Simulation summary

Within r2SCAN+rVV10, a Si dangling-bond defect with O_3 back-bonding near the interface of nitrided SiO₂ on Si₀.₇₅Ge₀.₂₅(110) under strain to Si (6.1 Å into the amorphous SiO2 from interface 1, total charge 0, reaction: Si• + H2O → Si-OH + H) (remark: one path at one site in one model; the bonds that change differ from those named; only one step of a longer route, starting from an intermediate; the products have a lower arrangement; not checked against measurements) is found to have a final-state energy, E_FS, with the bare neutral dangling bond and H₂O in the gas phase as the energy zero of -0.86 eV.